Calculated properties

Within HSE06, FeIr₅ in Cmmm is found to have a density of states within about 0.4 eV of the Fermi level of 0.621 states/eV per atom and a largest spin moment on one atom of 3.667 μB.
zinc carbodiimide in I-42d (-1% uniaxial strain along [110]) was studied in r2SCAN+D3(BJ)-ATM, where its mean electronic relative permittivity equals 3.480 and its long-wavelength refractive index (mean over directions) equals 1.865.
Within GFN1-xTB (tight binding), SnSi₅ in P2/m is found to have a bulk modulus of 78 GPa.
HfNbInAl in P4mm was studied in PBEsol, where its density of states within about 0.2 eV of the Fermi level equals 0.476 states/eV per atom, its mean Fermi velocity equals 4.155 10⁵ m/s, its shear modulus (Hill average) equals 62.71 GPa, its Young's modulus (Hill average) equals 161.6 GPa, its elastic constant C11 equals 237.7 GPa and its elastic constant C12 equals 65.67 GPa.